DFT results

Crystal & Symmetry & Case & Theory & Remark & Top optical phonon [cm⁻¹] \\
\hline
antiperovskite Sc$_{3}$TlC & - & - & PET-OMAD-S (machine-learned potential) & without LO-TO splitting & 437 \\
Ti$_{3}$S & Cmcm & - & hybrid DFT (HSE06) & without LO-TO splitting & 392 \\
Sr$_{2}$FeO$_{2}$F$_{2}$ & I4/mmm & ε = -3.6% along [110], all other strain components zero & DFT (r2SCAN) & without LO-TO splitting & 550 \\
InGa$_{3}$PSb$_{3}$ & P3m1 & fixed InGa$_{3}$PAs$_{3}$ cell & PET-OMAD-S (machine-learned potential) & without LO-TO splitting & 370 \\